DFT results

formula, case, method, remark, log10 of the ratio of the uptake rate on Ru(0001) to that on AlN at 150 °C, log10 of the ratio of the uptake rate on Ru(0001) to that on AlN at 250 °C, log10 of the ratio of the uptake rate on Ru(0001) to that on AlN at 350 °C
pristine Ru(0001) vs. AlN(0001) (top Al layer capped with 75% NH2 and 25% NH3), "initial uptake of tricarbonyl(2,3-dimethylbutadiene)ruthenium with no inhibitor, under 10 Pa of precursor", transition-state theory on r²SCAN+rVV10 (no better than guessing on published processes), "this method missed its lab check on sticking probabilities; first steps on ideal surfaces, not a film's selectivity; this approach missed its lab check on selectivity; uptake on AlN may be too low; uptake on Ru(0001) may be too high", 19.3, 16.4, 14.3